We ran RPBE//rev-vdW-DF2 on the reaction hfac* + O* → CF3C(O)CC(CF3)O* + OH* on Ir(111) (hfac: hexafluoroacetylacetonate) and found that its reaction barrier referenced to the separately adsorbed reactants is 0.74 eV.

When the reaction RuCp2* + H* → Ru(Cp)* + CpH* on Ru(0001) precovered with 10.1 H per nm² (surface cell area 1.59 nm²) is calculated with RPBE//rev-vdW-DF2 (remark: the search may have missed a lower arrangement of the layer; the path may rise further; only an estimate, as no saddle converged), the reaction barrier referenced to the separately adsorbed reactants is 1.63 eV.

When *CH3OH + *I → *CH3O + *HI on Mo(110) is calculated with optB88-vdW//rev-vdW-DF2 (remark: the same calculation in rev-vdW-DF2 missed its lab check), the reaction barrier referenced to the separately adsorbed reactants is 1.24 eV.